Compound  Space group  System  Functional  CBM depth below vacuum [eV]  lab value
AuBr<sub>3</sub>Cs perovskite (100) surface  I4/mmm  film thickness 4.0 Å  GGA-PBE  5.12  -
AsBiGaIn (11-20) surface  R3m  film thickness 6.6 Å  HSE06+D4  4.21  -
Al6As5P  Cm  (010) surface, 18.1 Å film  PBE+D3(BJ)  4.21  -
t-hafnium(IV) oxide (100) surface  -  film thickness 5.3 Å  HSE06@PBE  1.67  HfO2 (phase not stated): electron affinity 2.5 eV
LiMgN  Pnma  (001) surface, 10.0 Å film  GGA-PBE  2.46  -
rock salt silver monochloride (001) surface  -  film thickness 16.3 Å  GGA-PBEsol  4.52  AgCl (Fm-3m): electron affinity 3 eV
zinc blende gallium monophosphide (110) surface  F-43m  film thickness 15.6 Å  GGA-PBEsol  4.30  electron affinity 3.45 eV (single crystal, (110) face, cleaved surface, approximate preliminary value, photoemission)
titanium orthosilicate (010) surface  Cmmm  film thickness 9.4 Å  vdW-DF-cx  6.74  -
gallium aluminum phosphide GaAl<sub>2</sub>P<sub>3</sub>  -  slab model of the (010) surface, t<sub>film</sub> ≈ 12 Å, surface ∥ parent {110}_cubic, outermost P → N  RPBE+D3  3.93  -
beta-trisilicon tetranitride (0001) surface  -  film thickness 4.4 Å  r²SCAN+D3(BJ)  4.46  Si3N4 (amorphous): electron affinity 2 eV
potassium lanthanum titanium oxide KLaTi<sub>2</sub>O<sub>6</sub>  I-42m  (100) face, film thickness 5.5 Å  GGA-PBEsol  1.98  -
ClHNa<sub>2</sub>  -  slab model of the (11-20) surface, ≈7-Å-thick layer, film plane {110} in the underlying cubic frame  HSEsol  1.30  -
Ga5As2Sb3  R3m  (11-20) surface, 8.4 Å film  GGA-PBE  3.93  -
ordered chalcopyrite zinc tin diphosphide (110) surface  -  film thickness 4.0 Å  GGA-PBEsol  4.28  ZnSnP2 (chalcopyrite, I-42d): electron affinity 4.25 eV
GeSiO4  P21  (100) surface, 4.4 Å film  HSE06@PBE  3.60  -
β-plumbous fluoride (111) surface  -  film thickness 13.6 Å  LDA  2.76  -